Computed values

N12 gives the Zn(Ga) defect (site 1 of 3) in monoclinic Ca3 Ga5 (P2_1/m) (1 in 20) a mean density of states in a window of roughly ±0.4 eV centred on E_F of 0.384 states/eV per atom.
hybrid DFT (HSE06) predicts that tetragonal Co1 Te1 (P4/nmm) has a mean density of states in a window of roughly ±0.4 eV centred on E_F of 0.581 states/eV per atom.
hybrid DFT (HSE06) predicts that Zr substituting for W in WPt2 (Immm) (1 in 9) has a mean density of states in a window of roughly ±0.4 eV centred on E_F of 0.382 states/eV per atom.
DFT (r2SCAN) gives triclinic Ir7 Rh3 (P-1) a mean density of states in a window of roughly ±0.4 eV centred on E_F of 1.032 states/eV per atom.
hybrid DFT (HSE06) predicts that the Nb(Ta) defect in tetragonal Sb1 Ta1 Ti2 (P4_2/mmc) (1 in 8) has a mean density of states in a window of roughly ±0.4 eV centred on E_F of 1.025 states/eV per atom.
r2SCAN+SOC gives tetragonal Pt1 Zn3 (I4/mmm) a mean density of states in a window of roughly ±0.4 eV centred on E_F of 0.217 states/eV per atom.
hybrid DFT (HSE06) predicts that the Bi(Sn) defect in tetragonal Ag1 Au2 In2 Sn1 (P-4m2) (1 in 4) has a mean density of states in a window of roughly ±0.4 eV centred on E_F of 0.309 states/eV per atom.
DFT (r2SCAN) predicts that monoclinic Mo4 S8 Se2 Ti1 (Cm) has a mean density of states in a window of roughly ±0.4 eV centred on E_F of 0.277 states/eV per atom.
hybrid DFT (HSE06) predicts that the Hf(V) defect in tetragonal B2 V1 W2 (P4/mbm) (1 in 6) has a mean density of states in a window of roughly ±0.4 eV centred on E_F of 0.322 states/eV per atom.
hybrid DFT (HSE06) gives the Pb(Al) defect in cubic Al2 Cu1 Rh1 (Fm-3m) (1 in 16) a mean density of states in a window of roughly ±0.4 eV centred on E_F of 0.304 states/eV per atom.
DFT (PBEsol) predicts that the neutral H(i) defect in rhombohedral Al4 Rh3 (R-3m) (28-atom cell) has a mean density of states in a window of roughly ±0.4 eV centred on E_F of 0.385 states/eV per atom.
TPSS gives rhombohedral Cr3 Ge2 Mo3 (R32) a mean density of states in a window of roughly ±0.4 eV centred on E_F of 0.691 states/eV per atom.